Relaxed structures from a DFT study of N substituting for O at the (-111) twin boundary in monoclinic HfO2

They can include metastable forms and reference structures, such as a clean host or a free molecule. Learned potentials proposed many of the starting structures, and made any amorphous part.

A periodic cell (Hf120NO239, charge -1), relaxed in r2SCAN:
360
Lattice="10.2331 -6.5272 0 9.9524 6.5272 0 3.0351 1.2752 31.4417" pbc="T T T"
O 1.638 0.697 0.034
O 8.366 0.698 0.034
O 15.095 0.697 0.034
O 10.004 -2.741 0.261
O 6.5 3.786 0.261
O 13.228 3.786 0.261
Hf 9.937 -4.951 0.518
O 6.258 -0.585 0.46
O 12.987 -0.585 0.461
Hf 6.432 1.576 0.518
Hf 13.161 1.576 0.518
O 9.482 5.942 0.461
Hf 8.267 -1.391 0.732
Hf 14.996 -1.391 0.731
Hf 11.492 5.136 0.732
Hf 5.054 -2.081 1.13
Hf 11.783 -2.082 1.129
Hf 8.279 4.446 1.13
O 6.977 -2.95 1.226
O 13.705 -2.95 1.226
Hf 3.254 1.535 1.244
Hf 9.982 1.535 1.243
Hf 16.711 1.535 1.243
O 10.201 3.577 1.226
O 3.47 -0.625 1.573
O 10.199 -0.625 1.571
O 16.928 -0.625 1.572
O 11.505 -4.1 1.82
O 8.001 2.428 1.82
O 14.729 2.427 1.821
O 8.722 -4.911 2.139
O 5.218 1.616 2.139
O 11.947 1.616 2.139
O 7.994 -0.94 2.782
O 14.724 -0.941 2.782
O 11.219 5.587 2.783
O 5.217 -1.776 3.166
O 11.945 -1.775 3.165
O 8.442 4.753 3.166
O 3.021 1.327 3.409
O 9.75 1.326 3.409
O 16.479 1.326 3.409
Hf 3.204 -0.86 3.702
Hf 9.931 -0.861 3.699
Hf 16.661 -0.862 3.7
O 9.774 -2.9 3.813
O 6.27 3.626 3.814
O 12.998 3.626 3.815
Hf 11.724 -3.817 3.972
Hf 8.22 2.711 3.973
Hf 14.948 2.71 3.974
Hf 8.48 -4.46 4.144
Hf 4.976 2.066 4.145
Hf 11.705 2.067 4.144
O 10.428 -5.346 4.306
O 6.925 1.181 4.308
O 13.653 1.18 4.307
Hf 6.735 -0.851 4.399
Hf 13.466 -0.853 4.397
Hf 9.962 5.676 4.399
O 6.97 -3.042 4.701
O 13.699 -3.043 4.701
O 10.196 3.485 4.701
O 4.747 0.041 4.895
O 11.476 0.04 4.897
O 18.204 0.04 4.899
O 8.66 -0.747 5.285
O 15.39 -0.748 5.286
O 11.885 5.782 5.288
O 11.52 -3.364 5.953
O 8.016 3.171 5.953
O 14.743 3.164 5.955
O 8.716 -4.184 6.321
O 5.211 2.343 6.323
O 11.943 2.342 6.321
O 6.49 -1.078 6.541
O 13.22 -1.078 6.538
O 9.717 5.451 6.542
Hf 6.729 -3.269 6.855
Hf 13.459 -3.27 6.855
Hf 9.955 3.258 6.855
O 3.038 1.222 6.97
O 9.769 1.222 6.96
O 16.494 1.222 6.96
Hf 4.985 0.333 7.117
Hf 11.713 0.33 7.104
Hf 18.441 0.332 7.106
Hf 1.741 -0.332 7.305
Hf 8.467 -0.33 7.295
Hf 15.196 -0.331 7.298
O 3.686 -1.226 7.413
O 10.415 -1.223 7.409
O 17.145 -1.222 7.415
Hf 10.221 -3.256 7.541
Hf 6.72 3.269 7.542
Hf 13.447 3.268 7.544
O 10.464 -5.448 7.84
O 6.973 1.085 7.827
O 13.69 1.075 7.84
O 8.24 -2.346 8.053
O 14.971 -2.345 8.055
O 11.466 4.177 8.056
O 12.161 -3.156 8.42
O 8.662 3.364 8.425
O 15.388 3.36 8.429
O 4.811 0.732 9.097
O 11.519 0.741 9.098
O 18.243 0.75 9.097
O 1.968 -0.051 9.485
O 8.712 -0.047 9.478
O 15.438 -0.04 9.481
O 9.98 -3.48 9.67
O 6.489 3.048 9.676
O 13.207 3.028 9.675
Hf 6.713 0.846 9.993
Hf 20.172 0.85 9.995
Hf 13.443 0.851 9.999
O 6.536 -1.192 10.069
O 13.262 -1.181 10.066
O 9.748 5.342 10.07
Hf 8.473 -2.071 10.26
Hf 15.199 -2.072 10.259
Hf 11.699 4.456 10.261
Hf 11.961 -2.711 10.422
Hf 8.456 3.817 10.426
Hf 15.181 3.818 10.429
O 13.915 -3.624 10.552
O 10.406 2.892 10.559
O 17.139 2.895 10.576
Hf 3.513 0.855 10.74
Hf 10.246 0.855 10.701
Hf 16.975 0.858 10.705
O 13.651 5.179 10.948
O 10.43 -1.331 10.981
O 17.155 -1.327 10.982
O 11.723 -4.733 11.182
O 8.243 1.771 11.216
O 14.963 1.773 11.223
O 12.188 0.931 11.602
O 18.916 0.928 11.602
O 5.506 0.957 11.595
O 8.235 -1.609 12.251
O 14.955 -1.603 12.252
O 11.436 4.888 12.251
O 12.191 -2.436 12.555
O 8.673 4.097 12.563
O 15.405 4.117 12.563
N 3.267 0.637 12.822
O 9.987 0.625 12.816
O 16.713 0.634 12.82
Hf 11.958 -4.497 13.237
O 9.969 -3.58 13.152
Hf 10.204 -1.553 13.154
Hf 16.921 -1.534 13.157
O 13.198 2.949 13.158
O 6.468 2.959 13.171
Hf 13.416 5.069 13.151
Hf 8.379 2.072 13.256
Hf 15.107 2.096 13.266
Hf 5.145 1.377 13.654
Hf 11.92 1.406 13.664
Hf 18.656 1.402 13.664
Hf 7.021 -1.575 13.88
Hf 13.738 -1.582 13.881
O 7.194 0.575 13.932
O 13.918 0.594 13.947
O 20.639 0.584 13.945
Hf 10.239 4.947 13.879
O 10.15 2.734 14.147
O 16.888 2.746 14.145
O 13.661 -3.735 14.183
O 5.101 -0.717 14.396
O 11.812 -0.707 14.366
O 18.535 -0.708 14.368
O 8.931 -1.332 14.726
O 15.65 -1.319 14.726
O 12.134 5.185 14.735
O 5.319 2.219 15.538
O 12.052 2.233 15.534
O 18.787 2.237 15.533
O 11.586 -3.255 15.817
O 8.077 3.244 15.775
O 14.814 3.236 15.772
O 6.965 -1.937 16.083
O 13.692 -1.924 16.094
O 10.176 4.587 16.084
O 3.529 0.36 16.215
O 10.259 0.36 16.207
O 16.991 0.364 16.207
Hf 13.61 -4.084 16.36
Hf 10.102 2.434 16.352
Hf 16.836 2.436 16.35
Hf 5.004 -1.129 16.518
Hf 11.73 -1.132 16.524
Hf 18.458 -1.131 16.517
Hf 8.431 -0.542 16.729
Hf 15.158 -0.536 16.729
Hf 11.653 5.983 16.724
O 6.441 0.319 16.945
O 13.169 0.328 16.94
O 19.895 0.321 16.933
Hf 10.147 -4.137 17.023
Hf 6.637 2.388 17.011
Hf 13.372 2.39 17.016
O 9.863 -1.946 17.333
O 16.596 -1.948 17.323
O 13.094 4.575 17.323
O 12.061 -5.033 17.565
O 8.559 1.499 17.563
O 15.291 1.501 17.567
O 4.608 2.541 17.962
O 11.334 2.533 17.957
O 18.064 2.533 17.959
O 12.068 -1.689 18.511
O 8.564 4.833 18.505
O 15.294 4.827 18.507
O 8.137 -0.846 18.887
O 14.867 -0.847 18.884
O 11.363 5.677 18.883
O 10.337 -3.928 19.186
O 6.831 2.598 19.183
O 13.56 2.598 19.183
Hf 16.839 -1.743 19.448
Hf 13.336 4.785 19.448
Hf 10.109 -1.739 19.453
O 3.59 0.305 19.517
O 10.316 0.307 19.518
O 17.046 0.305 19.518
Hf 11.852 -5.345 19.691
Hf 8.345 1.185 19.691
Hf 15.076 1.184 19.693
Hf 4.857 1.867 19.887
Hf 11.585 1.867 19.884
Hf 18.313 1.866 19.886
O 13.13 -3.796 20.1
Hf 6.615 -1.759 20.105
Hf 13.344 -1.758 20.106
O 9.626 2.731 20.1
O 16.355 2.73 20.103
Hf 9.839 4.768 20.103
O 6.378 0.426 20.431
O 13.108 0.426 20.43
O 19.836 0.425 20.429
O 8.597 -2.643 20.667
O 15.326 -2.643 20.666
O 11.822 3.883 20.665
O 11.407 -1.813 21.026
O 18.134 -1.815 21.022
O 14.629 4.713 21.024
O 8.564 0.7 21.687
O 15.293 0.699 21.688
O 11.789 7.226 21.687
O 4.635 1.559 22.065
O 11.363 1.558 22.064
O 18.093 1.558 22.065
O 6.854 -1.544 22.277
O 13.584 -1.544 22.276
O 10.079 4.983 22.275
Hf 6.618 0.644 22.574
Hf 13.347 0.644 22.574
Hf 20.076 0.643 22.573
O 10.319 -3.842 22.662
O 6.814 2.685 22.662
O 13.542 2.685 22.662
Hf 8.362 -2.95 22.838
Hf 15.09 -2.949 22.838
Hf 11.586 3.577 22.837
Hf 11.615 -2.298 23.004
Hf 8.111 4.229 23.002
Hf 14.839 4.229 23.003
O 9.659 -1.407 23.195
O 16.388 -1.407 23.195
O 12.883 5.12 23.195
Hf 3.125 0.635 23.269
Hf 9.853 0.636 23.268
Hf 16.582 0.635 23.269
O 13.124 -3.703 23.578
O 9.619 2.824 23.577
O 16.348 2.824 23.577
O 5.111 -0.282 23.791
O 11.839 -0.282 23.791
O 18.568 -0.282 23.79
O 7.908 0.582 24.166
O 14.636 0.582 24.166
O 21.365 0.581 24.166
O 15.299 -3.433 24.831
O 11.794 3.094 24.83
O 18.523 3.094 24.83
O 11.382 -2.608 25.191
O 7.877 3.919 25.19
O 14.606 3.919 25.19
O 3.366 0.854 25.423
O 10.095 0.855 25.423
O 16.823 0.854 25.423
Hf 13.361 -3.49 25.738
Hf 9.857 3.037 25.738
Hf 16.585 3.037 25.738
O 6.849 -1.452 25.753
O 13.577 -1.452 25.752
O 10.073 5.075 25.753
Hf 11.616 -0.586 25.955
Hf 18.344 -0.587 25.954
Hf 14.84 5.94 25.955
Hf 8.126 0.095 26.147
Hf 14.855 0.095 26.147
Hf 11.35 6.622 26.147
O 6.156 0.972 26.34
O 12.884 0.972 26.34
O 19.613 0.972 26.34
Hf 9.866 -3.507 26.393
Hf 6.362 3.021 26.394
Hf 13.09 3.02 26.393
O 9.643 -1.319 26.667
O 16.371 -1.319 26.667
O 12.867 5.208 26.667
O 11.841 -4.403 26.971
O 8.336 2.124 26.971
O 15.064 2.124 26.971
O 14.635 -3.549 27.349
O 11.131 2.978 27.349
O 17.859 2.978 27.349
O 11.867 -1.259 27.891
O 18.595 -1.259 27.891
O 15.091 5.268 27.891
O 7.918 -0.225 28.288
O 14.646 -0.225 28.288
O 11.142 6.302 28.288
O 10.11 -3.299 28.527
O 6.605 3.229 28.528
O 13.333 3.228 28.527
Hf 9.831 -1.115 28.827
Hf 16.56 -1.115 28.827
Hf 13.055 5.412 28.828
O 3.309 0.953 28.912
O 10.038 0.953 28.912
O 16.766 0.953 28.912
Hf 8.047 1.815 29.11
Hf 14.775 1.815 29.11
Hf 21.504 1.815 29.11
Hf 4.746 2.406 29.321
Hf 11.474 2.406 29.32
Hf 18.203 2.406 29.32
Hf 13.096 -1.159 29.487
Hf 9.592 5.368 29.487
Hf 16.32 5.368 29.487
O 6.216 0.914 29.637
O 12.944 0.914 29.638
O 19.673 0.914 29.637
O 13.026 -3.317 29.77
O 9.521 3.211 29.77
O 16.249 3.21 29.77
O 8.395 -1.963 30.087
O 15.124 -1.962 30.089
O 11.62 4.565 30.088
O 11.15 -0.956 30.311
O 17.879 -0.956 30.311
O 14.374 5.571 30.311
O 7.558 2.598 31.115
O 14.286 2.598 31.115
O 21.014 2.598 31.115

A periodic cell (Hf120NO239, charge -1), relaxed in r2SCAN:
360
Lattice="10.2331 -6.5272 0 9.9524 6.5272 0 3.0351 1.2752 31.4417" pbc="T T T"
O 1.638 0.697 0.035
O 8.367 0.697 0.035
O 15.095 0.697 0.035
O 10.002 -2.742 0.264
O 6.499 3.785 0.264
O 13.226 3.784 0.265
Hf 9.937 -4.952 0.518
O 6.259 -0.585 0.464
O 12.988 -0.585 0.464
Hf 6.433 1.575 0.518
Hf 13.161 1.575 0.519
O 9.482 5.941 0.463
Hf 8.268 -1.392 0.731
Hf 14.996 -1.392 0.732
Hf 11.491 5.135 0.731
Hf 5.056 -2.085 1.125
Hf 11.784 -2.084 1.126
Hf 8.279 4.443 1.128
O 6.978 -2.952 1.228
O 13.706 -2.952 1.228
Hf 3.255 1.533 1.242
Hf 9.983 1.533 1.244
Hf 16.712 1.533 1.243
O 10.201 3.575 1.227
O 3.471 -0.627 1.572
O 10.2 -0.627 1.573
O 16.928 -0.627 1.574
O 11.505 -4.101 1.821
O 8.001 2.426 1.823
O 14.729 2.425 1.822
O 8.723 -4.914 2.141
O 5.219 1.614 2.14
O 11.947 1.614 2.141
O 7.996 -0.943 2.785
O 14.724 -0.943 2.785
O 11.219 5.583 2.784
O 5.217 -1.779 3.165
O 11.946 -1.777 3.166
O 8.441 4.75 3.167
O 3.022 1.323 3.41
O 9.751 1.323 3.412
O 16.479 1.323 3.411
Hf 3.205 -0.865 3.698
Hf 9.934 -0.864 3.701
Hf 16.661 -0.864 3.701
O 9.773 -2.904 3.815
O 6.27 3.624 3.817
O 12.998 3.623 3.818
Hf 11.724 -3.82 3.971
Hf 8.22 2.707 3.974
Hf 14.948 2.707 3.973
Hf 8.481 -4.463 4.143
Hf 4.977 2.064 4.142
Hf 11.705 2.063 4.145
O 10.428 -5.35 4.308
O 6.924 1.177 4.309
O 13.652 1.177 4.308
Hf 6.738 -0.856 4.396
Hf 13.466 -0.855 4.398
Hf 9.962 5.671 4.397
O 6.969 -3.046 4.704
O 13.699 -3.046 4.701
O 10.194 3.481 4.705
O 4.747 0.037 4.897
O 11.476 0.036 4.902
O 18.204 0.037 4.901
O 8.661 -0.751 5.289
O 15.389 -0.75 5.289
O 11.885 5.775 5.285
O 11.518 -3.363 5.952
O 8.014 3.162 5.958
O 14.743 3.159 5.958
O 8.715 -4.188 6.324
O 5.213 2.338 6.322
O 11.942 2.337 6.325
O 6.491 -1.081 6.54
O 13.22 -1.082 6.542
O 9.716 5.445 6.542
Hf 6.729 -3.274 6.856
Hf 13.46 -3.274 6.852
Hf 9.952 3.252 6.858
O 3.037 1.216 6.962
O 9.766 1.217 6.966
O 16.494 1.217 6.966
Hf 4.985 0.326 7.1
Hf 11.713 0.327 7.109
Hf 18.44 0.327 7.106
Hf 1.739 -0.338 7.297
Hf 8.465 -0.333 7.3
Hf 15.195 -0.337 7.301
O 3.687 -1.23 7.411
O 10.414 -1.226 7.42
O 17.145 -1.227 7.418
Hf 10.222 -3.261 7.54
Hf 6.719 3.264 7.548
Hf 13.448 3.263 7.545
O 10.464 -5.454 7.841
O 6.961 1.075 7.843
O 13.689 1.072 7.845
O 14.972 -2.353 8.055
O 8.238 -2.348 8.057
O 11.465 4.171 8.057
O 12.162 -3.171 8.416
O 8.659 3.361 8.432
O 15.388 3.36 8.431
O 4.795 0.739 9.09
O 11.518 0.743 9.103
O 18.244 0.744 9.1
O 1.978 -0.063 9.471
O 8.702 -0.043 9.482
O 15.438 -0.045 9.484
O 9.981 -3.486 9.675
O 6.484 3.039 9.688
O 13.21 3.029 9.682
Hf 6.708 0.847 10.009
Hf 13.443 0.845 10.006
Hf 20.169 0.844 9.996
O 6.527 -1.188 10.077
O 13.259 -1.187 10.058
O 9.752 5.338 10.077
Hf 8.471 -2.069 10.26
Hf 15.2 -2.071 10.268
Hf 11.698 4.448 10.262
Hf 11.954 -2.71 10.416
Hf 8.455 3.811 10.438
Hf 15.184 3.808 10.434
O 13.912 -3.632 10.554
O 10.404 2.89 10.566
O 17.137 2.893 10.571
Hf 3.516 0.852 10.681
Hf 10.247 0.851 10.709
Hf 16.977 0.854 10.707
O 10.417 -1.328 10.967
O 17.16 -1.328 10.98
O 13.654 5.183 10.963
O 11.749 -4.759 11.172
O 8.236 1.761 11.229
O 14.966 1.764 11.227
O 5.449 0.942 11.602
O 12.19 0.929 11.609
O 18.92 0.941 11.606
O 14.959 -1.612 12.25
O 8.23 -1.614 12.252
O 11.452 4.894 12.251
O 12.155 -2.427 12.52
O 8.677 4.094 12.568
O 15.405 4.102 12.571
O 3.227 0.57 12.763
O 9.993 0.615 12.823
O 16.718 0.624 12.821
Hf 11.922 -4.473 13.23
O 9.98 -3.583 13.178
Hf 10.199 -1.546 13.157
Hf 16.915 -1.54 13.165
O 6.478 2.945 13.165
O 13.2 2.943 13.155
Hf 13.425 4.989 13.154
Hf 8.389 2.064 13.277
Hf 15.121 2.067 13.28
Hf 5.121 1.431 13.677
Hf 11.942 1.37 13.687
Hf 18.652 1.392 13.681
Hf 13.732 -1.71 13.892
Hf 7.014 -1.557 13.883
Hf 10.242 4.943 13.884
O 7.217 0.576 13.97
O 13.931 0.612 13.99
O 20.649 0.574 13.95
N 13.653 -3.817 14.149
O 10.162 2.732 14.145
O 16.897 2.737 14.145
O 5.07 -0.687 14.366
O 11.827 -0.733 14.364
O 18.54 -0.707 14.365
O 8.933 -1.342 14.725
O 15.656 -1.34 14.727
O 12.157 5.202 14.722
O 5.369 2.206 15.549
O 12.059 2.246 15.532
O 18.792 2.239 15.537
O 14.815 3.247 15.762
O 8.091 3.25 15.776
O 11.569 -3.216 15.853
O 6.961 -1.926 16.067
O 13.699 -1.927 16.121
O 10.188 4.597 16.071
O 3.547 0.347 16.249
O 10.259 0.369 16.184
O 16.994 0.371 16.192
Hf 13.611 -4.08 16.315
Hf 16.838 2.442 16.35
Hf 10.108 2.439 16.351
Hf 5.005 -1.119 16.525
Hf 11.731 -1.13 16.531
Hf 18.462 -1.124 16.519
Hf 8.432 -0.534 16.725
Hf 15.157 -0.532 16.715
Hf 11.661 5.992 16.731
O 13.172 0.335 16.941
O 19.894 0.325 16.937
Hf 10.147 -4.127 17.032
O 6.452 0.317 16.964
Hf 6.652 2.392 17.028
Hf 13.379 2.394 17.015
O 9.856 -1.929 17.344
O 16.604 -1.937 17.324
O 13.094 4.57 17.326
O 12.057 -5.032 17.553
O 8.572 1.502 17.569
O 15.298 1.51 17.563
O 4.636 2.528 17.953
O 11.338 2.533 17.957
O 18.063 2.543 17.96
O 12.062 -1.67 18.521
O 8.571 4.835 18.504
O 15.296 4.829 18.507
O 8.138 -0.837 18.895
O 14.87 -0.839 18.883
O 11.366 5.681 18.881
O 10.339 -3.919 19.19
O 6.847 2.61 19.199
O 13.564 2.601 19.183
Hf 16.84 -1.735 19.447
Hf 13.338 4.789 19.448
Hf 10.109 -1.728 19.458
O 3.59 0.308 19.522
O 10.319 0.315 19.527
O 17.051 0.312 19.517
Hf 11.858 -5.338 19.686
Hf 8.349 1.19 19.698
Hf 15.079 1.188 19.691
Hf 4.859 1.876 19.87
Hf 11.589 1.873 19.885
Hf 18.315 1.873 19.887
O 13.134 -3.788 20.088
Hf 6.617 -1.751 20.106
Hf 13.346 -1.749 20.105
O 9.632 2.738 20.106
O 16.357 2.736 20.105
Hf 9.841 4.775 20.103
O 6.378 0.432 20.432
O 13.111 0.433 20.434
O 19.84 0.432 20.428
O 8.598 -2.638 20.672
O 15.327 -2.636 20.666
O 11.827 3.89 20.667
O 11.409 -1.809 21.031
O 18.137 -1.803 21.023
O 14.632 4.717 21.025
O 8.565 0.706 21.691
O 15.296 0.705 21.688
O 11.79 7.238 21.686
O 4.636 1.565 22.069
O 11.366 1.563 22.068
O 18.095 1.563 22.066
O 6.856 -1.537 22.279
O 13.586 -1.538 22.278
O 10.082 4.989 22.276
Hf 13.348 0.649 22.574
Hf 20.078 0.649 22.571
Hf 6.616 0.651 22.573
O 10.319 -3.836 22.667
O 6.817 2.692 22.663
O 13.544 2.69 22.665
Hf 8.363 -2.944 22.839
Hf 15.092 -2.945 22.835
Hf 11.588 3.583 22.837
Hf 11.617 -2.293 23.006
Hf 8.112 4.236 23.001
Hf 14.841 4.234 23.003
O 9.66 -1.401 23.2
O 16.391 -1.402 23.197
O 12.885 5.126 23.195
Hf 3.126 0.642 23.267
Hf 9.854 0.641 23.27
Hf 16.584 0.64 23.268
O 13.125 -3.697 23.579
O 9.621 2.83 23.579
O 16.35 2.829 23.579
O 5.112 -0.278 23.793
O 11.841 -0.277 23.794
O 18.571 -0.277 23.792
O 7.907 0.589 24.168
O 14.638 0.587 24.168
O 21.366 0.587 24.166
O 15.3 -3.428 24.832
O 11.795 3.099 24.832
O 18.523 3.099 24.834
O 11.383 -2.604 25.195
O 7.879 3.923 25.192
O 14.607 3.923 25.192
O 3.367 0.859 25.424
O 10.096 0.859 25.425
O 16.825 0.859 25.425
Hf 13.362 -3.485 25.738
Hf 9.857 3.042 25.738
Hf 16.585 3.042 25.739
O 6.849 -1.448 25.754
O 13.578 -1.448 25.755
O 10.073 5.079 25.754
Hf 11.616 -0.582 25.955
Hf 18.345 -0.582 25.954
Hf 14.84 5.945 25.954
Hf 8.126 0.099 26.146
Hf 14.855 0.099 26.147
Hf 11.351 6.627 26.145
O 6.156 0.976 26.344
O 12.885 0.977 26.343
O 19.614 0.977 26.343
Hf 9.866 -3.502 26.395
Hf 6.362 3.025 26.393
Hf 13.09 3.025 26.393
O 9.643 -1.315 26.669
O 16.372 -1.315 26.669
O 12.867 5.212 26.668
O 11.841 -4.4 26.973
O 8.336 2.128 26.973
O 15.065 2.127 26.973
O 14.636 -3.544 27.351
O 11.131 2.983 27.351
O 17.859 2.983 27.352
O 11.867 -1.256 27.892
O 18.596 -1.257 27.892
O 15.091 5.27 27.892
O 7.918 -0.223 28.29
O 14.647 -0.223 28.29
O 11.142 6.304 28.289
O 10.109 -3.295 28.53
O 6.605 3.232 28.53
O 13.333 3.232 28.529
Hf 9.831 -1.112 28.828
Hf 16.56 -1.113 28.828
Hf 13.055 5.414 28.827
O 3.31 0.955 28.913
O 10.039 0.955 28.913
O 16.767 0.955 28.914
Hf 8.047 1.817 29.108
Hf 14.776 1.817 29.109
Hf 21.504 1.817 29.108
Hf 4.746 2.407 29.32
Hf 11.475 2.408 29.32
Hf 18.203 2.407 29.321
Hf 13.096 -1.157 29.487
Hf 9.592 5.37 29.486
Hf 16.32 5.37 29.486
O 6.216 0.916 29.638
O 12.945 0.916 29.638
O 19.673 0.916 29.638
O 13.026 -3.315 29.772
O 9.521 3.212 29.772
O 16.25 3.212 29.772
O 8.396 -1.955 30.097
O 15.124 -1.957 30.095
O 11.62 4.569 30.093
O 11.151 -0.954 30.312
O 17.879 -0.955 30.312
O 14.374 5.572 30.312
O 7.559 2.598 31.116
O 14.287 2.598 31.117
O 21.015 2.598 31.116
